Computed values

crystal  system  theory  remark  result
(110) surface of aluminum, initially bare, with 1.1 fluorine atoms added per square nanometer  recoil ejection of F from the surface, T = 0 K, cell area A = 0.90 nm², E_recoil = 6.581 eV, outward and ⊥ surface, outermost F bound to 1 surface Al, single trajectory  r²SCAN molecular dynamics  the fragment may still share charge with the slab where its flight was stopped  peak pull-back force F_max(F) 3.42 eV/Å; F rise at F_max 0.36 angstrom; θ_exit (from the surface normal, as the F comes clear) 0 degrees; surface-parallel component of the F kinetic energy at escape 0.00 eV; instantaneous kinetic energy of the substrate atoms as the F breaks clear 0.11 eV; max. displacement in the slab as the F gets clear 0.94 angstrom
the reaction SiHF3* → SiF3* + H* on Si-terminated ZrSi2(021) (axes c < a < b)  -  harmonic transition-state theory on r²SCAN+rVV10//rev-vdW-DF2  the same calculation in rev-vdW-DF2 missed its lab check on barriers  log10(k_f/s⁻¹) at 200 °C 10.2; log10(k_f/s⁻¹) at 300 °C 10.5; log10(k_f/s⁻¹) at 400 °C 10.7; log10(k_rev/s⁻¹) at 300 °C, per site at unit coverages -0.3; log10 of the reactive sticking coefficient at 300 °C -2.7